DFT results

CrCu3S4 [I-42m] was studied in HSE06, where its calculated gap of one spin equals 2.80 eV.
CsLiSO4 [Pnma] was studied in r2SCAN, where its electron density of states mass equals 0.52 m_e, its effective density of conduction states at 300 K equals 9.5e+18 per cm³, its distance to the next conduction band equals 0.64 eV, its hole mass equals 4.3 m_e, its hole density of states mass equals 7.6 m_e and its effective density of valence states at 300 K equals 5.3e+20 per cm³.
Al3CuCa3Ge2 [P-62m] was studied in r2SCAN, where its unscreened plasma energy of free electrons equals 2.74 eV, its lowest plasmon equals 14.05 eV, its sunlight absorbed by an opaque piece equals 44 %, its daylight through a 10 nm film equals 19 %, its width of hyperbolic range equals 0.00 eV and its mean interband ε2 from 800 to 2500 nm equals 26.
Within r²SCAN+rVV10, Ag3Rb4Cl10 [I4/mmm] is found to have a unscreened plasma energy of free electrons of 2.45 eV, a least unscreened plasma energy over polarisations of 0.28 eV, a lowest plasmon of 2.06 eV, a width of clear window above plasmon of 3.56 eV, a plasmonic quality −ε1/ε2 at 633 nm of 0.17 and a sunlight absorbed by an opaque piece of 59 %.